{"compound": "perovskite SrHfO3 with 1 Hf replaced by Mg and 2 Sr by La in a supercell of 8 formula units", "system": "lowest arrangement found, stress-free, space group P1, pseudocubic axes a ≤ b ≤ c, single domain at 0 K and fixed strain", "method": "PBEsol", "remark": "the same calculation in r2SCAN+rVV10 missed its lab check", "lowest principal static permittivity": 27.3, "middle principal static permittivity": 27.5, "highest principal static permittivity": 30.8}